1. near-interfacial O_i defect in an a-SiO₂/a-InGaZnO₄ stack, in a-InGaZnO₄, 6.2 Å from interface 2, bonded to 1 In, 1 O and 1 Zn for q = +2, to 2 Ga, 1 In and 1 Zn for q = -2: HSE06 (remark: one site in one model) net spin polarization N↑ − N↓ in charge state +2 0.00 μB, d_min of the O atom (bond to O, q = +2) 1.412 Å, intrinsic atomic orbital (IAO) partial charge of O in charge state +2 -0.55 e
2. near-interface V_O for SiO₂ on the polar c-plane faces of 4H-SiC, amorphous SiO₂ on 4H-SiC(000-1) (C face), interface no. 2, 2.5 Å from the interface into the SiO₂, site with 2 Si nearest neighbours: HSE06 (remark: one site in one model) net spin polarization N↑ − N↓ in charge state -2 0.00 μB, d(Si–Si), shortest across the vacancy in the -2 charge state 2.69 Å